DFT results

compound & symmetry & functional & result \\
\hline
C$_7$H$_{10}$OS$_4$Si & No. 2 & r2SCAN+rVV10 & H 1s electron count per atom (filled states) 0.6; H 1s-band center vs. VBM (occupied states) -5.02 eV; Si 3p electron count per atom (filled states) 1.6; Si 3p-band center vs. VBM (occupied states) -3.43 eV; C 2p electron count per atom (filled states) 3.1; C 2p-band center vs. VBM (occupied states) -4.79 eV \\
FrTa(AsO4)2 & C2/m & r2SCAN meta-GGA & O 2p electron count per atom (filled states) 5.0; O 2p-band center vs. VBM (occupied states) -2.28 eV \\
Ca$_2$IrCu$_3$Ga$_4$ & No. 115 & r2SCAN meta-GGA & Ga 4p electron count per atom (filled states) 2.6; band center ε_4p − E$_F$ of occupied Ga states -2.90 eV \\
La$_6$Ni$_4$RuAl$_3$Sn & No. 187 & r2SCAN meta-GGA & La 5d electron count per atom (filled states) 2.3; band center ε_5d − E$_F$ of occupied La states -1.97 eV; La 4f electron count per atom (filled states) 0.2; band center ε_4f − E$_F$ of occupied La states -1.54 eV; Ni 3d electron count per atom (filled states) 8.9; band center ε_3d − E$_F$ of occupied Ni states -1.84 eV \\
ScGa$_2$AlO$_6$ & No. 15 & r2SCAN meta-GGA & Al 3p electron count per atom (filled states) 0.6; Al 3p-band center vs. VBM (occupied states) -3.78 eV; O 2p electron count per atom (filled states) 5.0; O 2p-band center vs. VBM (occupied states) -2.54 eV \\
CrUO4 & Pbcn & r2SCAN+U & O 2p electron count per atom (filled states) 4.7; O 2p-band center vs. VBM (occupied states) -3.40 eV \\
Cu$_2$ZnGeTe$_3$S & No. 8 & r2SCAN+rVV10 & Cu 3d electron count per atom (filled states) 9.8; band center ε_3d − E$_F$ of occupied Cu states -2.54 eV; Zn 3d electron count per atom (filled states) 10; band center ε_3d − E$_F$ of occupied Zn states -7.70 eV; Ge 4s electron count per atom (filled states) 1.4; band center ε_4s − E$_F$ of occupied Ge states -9.94 eV \\
Pt2CuZn6 & C2/m & r2SCAN meta-GGA & Pt 5d electron count per atom (filled states) 9.4; band center ε_5d − E$_F$ of occupied Pt states -3.69 eV; Cu 3d electron count per atom (filled states) 9.8; band center ε_3d − E$_F$ of occupied Cu states -3.13 eV; Zn 3d electron count per atom (filled states) 10; band center ε_3d − E$_F$ of occupied Zn states -7.78 eV \\
Li$_4$GeTcO$_6$ & No. 5 & r2SCAN meta-GGA & Ge 4s electron count per atom (filled states) 0.6; Ge 4s-band center vs. VBM (occupied states) -8.35 eV; Ge 4p electron count per atom (filled states) 0.9; Ge 4p-band center vs. VBM (occupied states) -5.81 eV; Tc 4d electron count per atom (filled states) 4.8; Tc 4d-band center vs. VBM (occupied states) -3.29 eV \\
Sb$_2$OSe$_2$ & No. 12 & r2SCAN+rVV10 & Se 4p electron count per atom (filled states) 4.5; Se 4p-band center vs. VBM (occupied states) -2.16 eV \\
Rb$_3$Ac$_2$ScTe$_6$ & No. 12 & r2SCAN+rVV10 & Rb 4p electron count per atom (filled states) 6.0; Rb 4p-band center vs. VBM (occupied states) -10.90 eV; Sc 3d electron count per atom (filled states) 1.6; Sc 3d-band center vs. VBM (occupied states) -1.46 eV; Ac 6d electron count per atom (filled states) 1.9; Ac 5f electron count per atom (filled states) 0.4 \\
Zr$_2$VZnN & No. 123 & r2SCAN meta-GGA & N 2p electron count per atom (filled states) 4.1; band center ε_2p − E$_F$ of occupied N states -5.35 eV \\